First-principles data

r²SCAN gives B on Ga's site next to Ca on Ga's site in wurtzite GaN (P63mc) (charge -1, Cs symmetry, local vibrational mode: the 8th highest of 8 found about its light atoms, in a phonon gap) (remark: the structure may be metastable in r2SCAN) a mode kinetic energy fraction on N at 1.56 Å from the defect B atom (higher value of 2 such neighbors) of 0.29, a fractional contribution to the mode's kinetic energy from the smaller contributor of 2 nitrogen atoms 1.56 Å from the defect's boron of 0.28, a fraction of the mode's kinetic energy localized on the defect's B atom of 0.20 and a modal KE fraction (N neighbour, 1.46 Å from defect B) of 0.05.